1. TiCuNaF6 in P312, trigonal: HSE (remark: doubtful: the cell and its end members may not have kept one structure) energy of mixing from Na2TiF6 and Cu2TiF6 in the P-31m structure 2.772 meV/atom